Calculated properties

Q: What does r²SCAN give for Bi-doped Si3Ge (P-4m2, 3.12% of Ge sites substituted, 3.8×10²⁰ cm⁻³) (ordered alloy, periodic array of neutral dopants, at the undoped r2SCAN lattice, no spin-orbit coupling) (remark: the same calculation in HSE06 missed its lab check)?
A: The rigid-band electron optical effective mass of the undoped host at equal carrier density is 0.432 m_0 and the ħω_p (unscreened, undoped host in the RBA, equal electron density) is 1.10 eV.

Task: estimate the HSE06 on r²SCAN geometries result for GaP (F-43m) with Te replacing 3.12% of the P atoms (7.7×10²⁰ cm⁻³) (periodic array of neutral dopants, at the undoped r2SCAN lattice, no spin-orbit coupling) (remark: this method missed its lab check).
Answer: rigid-band electron optical effective mass of the undoped host at equal carrier density 0.420 m_0 and ħω_p (unscreened, undoped host in the RBA, equal electron density) 1.59 eV

Q: What does LAK on r²SCAN+rVV10 geometries give for Cl-doped HfS2 (P3̅m1), 1.04% Cl_S, 3.1×10²⁰ cm⁻³ (bulk layered crystal, periodic array of neutral dopants, at the undoped r2SCAN+rVV10 lattice, no spin-orbit coupling) (remark: the same calculation in HSE06 missed its lab check)?
A: The rigid-band electron optical effective mass of the undoped host at equal carrier density is 0.700 m_0 and the ħω_p (unscreened, undoped host in the RBA, equal electron density) is 0.782 eV.

Task: estimate the r²SCAN result for Be-substituted SiGe (F-43m, Ge-site dopant fraction 6.25%, dopant concentration 1.5×10²¹ cm⁻³) (ordered alloy, periodic array of neutral dopants, at the undoped r2SCAN lattice, no spin-orbit coupling) (remark: the same calculation in HSE06 missed its lab check).
Answer: optical effective mass of the undoped host at the same hole concentration in the rigid-band approximation 0.390 m_0 and bare plasma energy for the same number of holes in the rigid bands of the undoped host 3.22 eV

Q: What does TASK on r²SCAN geometries give for Te-doped GaAlAs2 (P-4m2, 1.56% of As sites substituted, 3.4×10²⁰ cm⁻³) (ordered alloy, periodic array of neutral dopants, at the undoped r2SCAN lattice, no spin-orbit coupling) (remark: the same calculation in HSE06 missed its lab check; the sampled k-points may miss some valleys)?
A: The optical effective mass m*_opt of the dopant-free host with as many extra electrons and a uniform neutralizing background is 0.281 m_0 and the unscreened ħω_p (undoped host, same electron count, jellium background) is 1.30 eV.

Task: estimate the r²SCAN result for BAs (F-43m) with Te on 3.12% of the As sites (1.1×10²¹ cm⁻³) (periodic array of neutral dopants, at the undoped r2SCAN lattice, no spin-orbit coupling) (remark: the same calculation in HSE06 missed its lab check).
Answer: rigid-band electron optical effective mass of the undoped host at equal carrier density 0.373 m_0 and ħω_p (unscreened, undoped host in the RBA, equal electron density) 2.06 eV

Task: estimate the LAK on r²SCAN geometries result for GaP (F-43m) with Te replacing 1.56% of the P atoms (3.9×10²⁰ cm⁻³) (periodic array of neutral dopants, at the undoped r2SCAN lattice, no spin-orbit coupling) (remark: the same calculation in HSE06 missed its lab check; the sampled k-points may miss some valleys).
Answer: optical effective mass m*_opt of the dopant-free host with as many extra electrons and a uniform neutralizing background 0.401 m_0 and unscreened ħω_p (undoped host, same electron count, jellium background) 1.15 eV